Calculated properties

[PBE] Na₂Li₂Ta₃NbO₁₂ [No. 146] (remark: doubtful: it includes the strain energy of another functional's geometry): formation energy = -2.6 eV/atom